ωB97X-D3(BJ) run on gas-phase reaction Co(tmeda)Cl2 + CH3 → Co(CH3N(CH2)CH2CH2N(CH3)CH3)Cl2 + CH4, tmeda: tetramethylethylenediamine (remark: spin-contaminated) finished: ΔS‡(298 K, 1 bar) from separated reactants on the triplet surface = -146.2 J/(mol K), vibrational zero-point energy of the triplet transition state relative to that of the isolated reactants = -3.0 kJ/mol
r2SCAN+rVV10 run on Q³ α-cristobalite SiO2(101) surface (4.9 SiOH nm⁻²), band of the umbrella of CH3 bonded to Si (3 modes per cell) at the reacting site before the step O-SiMe3* + GaMe3 → O-GaMe2* + SiMe4 (earlier: SiMe3(NMe2) binds at O-H and loses NMe2 as HNMe2), 1.6 nm² cell (remark: such values missed their lab check in r2SCAN+rVV10) finished: intensity-weighted mean harmonic frequency = 1272 cm⁻¹, harmonic vibrational frequency upon H-to-D isotopic substitution = 1013 cm⁻¹
PBEsol on HSE06 geometries run on h-BN, Be(B)–Si(B) center, at the measured lattice, charge +1, spin 1/2, about C1 symmetry, nucleus: N with 2 B at 1.45 to 1.46 Å and 1 Be at 1.58 Å, with the most spin finished: ¹⁴N isotropic hyperfine coupling constant = 6.67 MHz, nitrogen-14 anisotropic hyperfine parameter (A∥ − a)/2 = 14.9 MHz, ¹⁴N nuclear quadrupole coupling constant = 3.42 MHz, N↑ − N↓ in the atom's Voronoi cell = 0.308 electrons
r2SCAN-D4//ωB97X-D3(BJ) run on the reactant complex of the gas-phase silylation InCl3 + Si2Cl6 → In(SiCl3)Cl2 + SiCl4, singlet (remark: not checked against measurements) finished: enthalpy relative to the separated reactants at 298 K = -25.1 kJ/mol
B3LYP-D4/C-PCM run on Nb–N hydrolysis step in wet etching of surface-oxidized niobium nitride by aqueous acid (H3O⁺ on the NbO(OH)2-NHNbO(OH)2 cluster), 3 further explicit waters, etchant at 1 mol/L, hydrolysis (remark: this method missed its lab check; the metal has fewer neighbors than in many solids, so may react far more easily than its film; the metal may hold too few waters; ωB97M-V's barriers on metals are below measured ones; forms with a further bridge, which can be much lower, were left out) finished: ΔG(lower → upper point) at T = 25 °C using the barrier-determining pair from ωB97M-V = 17.6 kJ/mol
r2SCAN+rVV10//rev-vdW-DF2 run on IrF6* → IrF5* + F* on Ir(211) already carrying 7.3 × 10¹⁴ NH/cm², 1.09 nm² cell (remark: the same calculation in rev-vdW-DF2 missed its lab check on clean surfaces' barriers; the layer rearranges into a higher form than its reference, and a lower one may exist; the clean surface's value is doubtful) finished: ETS(covered) − ETS(clean), both relative to the gas phase = 0.47 eV
transition-state theory on r2SCAN+rVV10 run on CH2-bridged OSG (SiCOH) with CH2 at 25% of the bridging sites (modeled as Si32C16O48H32), reaction Si-C + HBr → Si-Br + H-C of one molecule with one Si-C bond, at one 1.84 Å bond picked as typical, with the attacked Si bonded to 3 O and 1 C, and the leaving C to 2 H and 2 Si at angles of 110°, 110° and 110° to the bond (remark: not checked against measurements; the glass is a bond-switching model; may be several orders of magnitude too high; no tunnelling or back reaction) finished: decadic logarithm of the rate coefficient in s⁻¹ for a molecule in the site neighbouring the bond at 25 °C = -26.1, common logarithm of the rate per bond in s⁻¹ at sorption equilibrium with 1 bar of gas at 25 °C = -26.2
PBEsol on HSE06 geometries run on alpha-Al2O3 (No. 167), Zn(Al)–Cu(i) center, charge +1, spin 1/2, about C1 symmetry, nucleus: Al with 6 O at 1.83 to 1.97 Å and 1 Cu at 2.28 Å, 2.28 Å from the atom with the most spin finished: aluminum-27 nuclear quadrupole coupling eQV_zz/h = -2.30 MHz, N↑ − N↓ in the atom's Voronoi cell = -0.002 electrons